Formula	Symmetry	System	Method	Remark	Calculated band-gap energy [eV]	measured
ScNbB4	P6/mmm	-	DFT-LDA	-	0.00	-
H3NO6Sr2	P-62m, #189	-	r2SCAN meta-GGA	-	3.37	-
HgMgS5Zn3	R3m, #160	in the unit cell of CdHgZn3S5	DFT-LDA	-	1.01	-
GeO8Si2Zr	Imm2, #44	-	HSE06@PBE	-	4.65	-
LaAgPb5	P4/mmm	+1.5% biaxial strain in the (001) plane	r2SCAN meta-GGA	-	0.00	-
low quartz (O2Si)	-	-	PBE0+D4	-	8.41	band gap 9.0 eV (quartz, approximate)
AlGaIn4Te6	-	two-dimensional structure	HSE06@PBE	-	2.00	-
wurtzite AlN	P63mc	-	PW91	-	4.06	band gap 6.2 eV (wurtzite, 298 K)
ordered Ge0.5Si2.5N4	R-3m, #166	(0001) in-plane biaxial strain of -2%	SCAN	-	3.17	-
tetragonal PbTiO3	P4mm	-	AM05	doubtful: it relaxed to a cell whose proportions differ from the given one's by over 8%	1.81	-
TiReS3Se	P3m1	at 6 GPa	rev-vdW-DF2	-	0.00	-
Al2As3Ga	P3m1, #156	(11-20) in-plane biaxial strain of +1%	HSE06@PBE	-	1.71	-